First-principles data

Crystal & Space group & Theory & Remark & Result \\
\hline
LaMgNiFeO$_6$ & Pc, no. 7 & r²SCAN+U & - & mean La Bader volume 16.4 Å³; mean Mg Bader volume 5.2 Å³; mean Ni Bader volume 7.9 Å³; mean Fe Bader volume 6.5 Å³; mean O Bader volume 11.8 Å³ \\
Ca2PdZn2 & C2/c & r²SCAN & - & CIELAB lightness L* 86; CIELAB a* (+ red, − green) 0.00; color parameter b* 11; chroma (C*$_{ab}$) 11 \\
intermetallic Nb$_3$V$_8$W & P3m1, no. 156 & r²SCAN & - & atomic volume 14.8 Å3/atom \\
lanthanum palladium phosphide (LaPd$_5$P) & P4/mmm, no. 123 & r²SCAN & - & mean La Bader volume 17.9 Å³; mean Pd Bader volume 17.7 Å³; mean P Bader volume 13.5 Å³ \\
intermetallic NbW$_2$Cr & F$\bar{4}$3m, no. 216 & r²SCAN & - & D(E$_F$) with spin-orbit interaction 0.53 per eV per atom; E$_{coh}$ with spin-orbit coupling 6.17 eV/atom \\
sodium platinum rhodium oxide (NaPtRhO$_4$) & Imma, no. 74 & r²SCAN & - & EFG V$_{zz}$ (Na) -0.123 ×10²¹ V/m²; η of the EFG at Na 0.91; absolute value of the nuclear quadrupole coupling constant of sodium 0.310 MHz; highest Na NQR frequency 0.175 MHz; EFG V$_{zz}$ (Rh) 4.28 ×10²¹ V/m²; η of the EFG at Rh 0.44 \\
Sc2Zr2Ir3 & R-3m & r²SCAN & metallic, and in good metals electrons carry most of the heat & bulk modulus divided by modulus of rigidity 2.33; compressional wave velocity 4.81 km s⁻¹; transverse acoustic velocity 2.51 km s⁻¹; Debye sound velocity v$_D$ 2.81 km s⁻¹; Debye characteristic temperature 312 K; glass limit of κ$_{lat}$ 0.76 W/(m K) \\
thorium aluminum hydride (Th$_2$AlH$_4$) & I4/mcm, no. 140 & r²SCAN & - & average Bader charge of Th 1.77 e; average Bader charge of Al -0.94 e; average Bader charge of H -0.65 e \\
manganese vanadium iodide (Mn$_2$VI$_6$) & C2/m, no. 12 & r²SCAN+U+rVV10 & - & absolute local spin moment on Mn including SOC 4.63 μB; absolute local spin moment on V including SOC 2.71 μB \\
C$_2$H$_6$N$_4$O$_4$PRb & Fdd2, no. 43 & r²SCAN+rVV10 & - & linear pressure coefficient of E$_g$ -11.6 meV/GPa; theoretical volume deformation potential of the band gap a$_V$ 0.35 eV; theoretical logarithmic volume derivative of the minimum direct bandgap 0.27 eV; B 30.3 GPa \\
CuNi$_2$TeO$_6$ & P1, no. 1 & r²SCAN+U & - & electron density-of-states effective mass 6.2 m0; effective density of states at the conduction band edge at 300 K 3.9e+20 cm^-3; spacing of the two lowest conduction bands in the spin channel of the CBM 1.83 eV; opposite-spin CB edge relative to the overall CB minimum 0.89 eV; effective mass of holes 5.1 m0; valence-band density-of-states effective mass 7.2 m0 \\
lanthanum tin phosphide (La$_5$Sn$_3$P) & P6$_3$/mcm, no. 193 & r²SCAN & - & PDOS(E$_F$) of lanthanum 5d orbitals per eV per atom of La 0.18; PDOS(E$_F$) of lanthanum 4f orbitals per eV per atom of La 0.011; PDOS(E$_F$) of tin 5s orbitals per eV per atom of Sn 0.003; PDOS(E$_F$) of tin 5p orbitals per eV per atom of Sn 0.053; PDOS(E$_F$) of phosphorus 3p orbitals per eV per atom of P 0.019 \\